* CsCdAlP2 (C2/m): GGA-PBEsol mean electron effective mass 0.20 m_e
* F6NNaRb2 (#225), in the Cs2NaNF6 lattice: r²SCAN mean electron effective mass 1.66 m_e
* CdO6Sn4Zn (#6), at a pressure of 5 GPa: r²SCAN mean electron effective mass 0.46 m_e
* AgAs2K4Rb (#166): r²SCAN mean electron effective mass 0.22 m_e